DFT results

| Formula | Space group | System | Functional | Remark | E_vac − E_CBM (semilocal DFT) [eV] | Ionization potential (semilocal DFT) [eV] |
|---|---|---|---|---|---|---|
| Cs3AuI2 | Amm2 | (100) surface | r2SCAN+rVV10 | about 3.1 eV more on a face of like energy; a learned potential puts a cut that couldn't be used 0.07 J/m² lower | 0.48 | 3.14 |
| K3Dy(AsO4)2 | P-3m1 | (0001) surface | r2SCAN | the crystal distorts in a learned potential; 4f levels left out | 1.63 | 6.28 |
| (100)-oriented CaSi₂O₅ surface | No. 62 | - | r2SCAN+rVV10 | - | 0.94 | 6.20 |
| (310)-oriented thiospinel FeRh₂S₄ surface | - | - | r2SCAN+rVV10 | a learned potential puts a cut that couldn't be used 0.10 J/m² lower | 5.49 | 5.71 |
| (010)-oriented ZnGa₃ON₃ surface | No. 1 | - | r2SCAN+rVV10 | - | 4.07 | 5.74 |
| (110)-oriented HgCd₂Se₂S surface | No. 36 | - | r2SCAN+rVV10 | - | 5.16 | 5.82 |
| (001)-oriented AgIn₅Te₄Se₄ surface | No. 111 | - | r2SCAN+rVV10 | - | 4.70 | 5.02 |
| RbH3C4O4Cl4 | P-1 | (001) surface | r2SCAN+rVV10 | - | 2.77 | 7.29 |